Simulation summary

intermetallic Fe2Co2PdNi3 (Pmm2), (001) biaxial strain, ε = +1% | DFT-PBE | density of states within about 0.2 eV of the Fermi level: 0.723 states/eV per atom | spin polarisation near the Fermi level: -58.95 % | largest spin moment on one atom: 2.947 μB
zirconium tungsten molybdenum sulfide (ZrWMo2S8) (Pmm2) | GFN1-xTB (tight binding) (remark: doubtful: it relaxed to a cell whose proportions differ from the given one's by over 8%) | bulk modulus: 54 GPa
Ga2AlP2As (P3m1), (0001) biaxial strain, ε = -1.2% | DFT-PBEsol | mean electron effective mass: 0.36 m_e
calcium cadmium zinc sulfide (CaCdZnS3) (P3m1) | DFT-PBE | calculated band gap: 1.52 eV
zirconium niobium molybdenum nitride (ZrNbMo2N4) (P2/m), (001) biaxial strain, ε = -0.75% | DFT-PBEsol | density of states within about 0.2 eV of the Fermi level: 0.312 states/eV per atom | energy relative to the unstrained cell: 2.438 meV/atom | mean in-plane stress, positive in tension: -5.058 GPa
zirconium tungsten titanium carbide (ZrWTi2C4) (R-3m), (0001) biaxial strain, ε = +3% | DFT-PBEsol | strain normal to the (0001) plane: -1.910 %
ordered ZnSe0.5Te0.5 (Pm), (001) biaxial strain, ε = -0.75% | DFT-PBEsol | hole mass (harmonic mean over directions): 0.198 m_e | energy relative to the unstrained cell: 1.267 meV/atom | mean in-plane stress, positive in tension: -0.888 GPa
intermetallic MoMnZnAl9 (P-6m2) | SevenNet-0 (machine-learned potential) | volume: 15.7 Å³/atom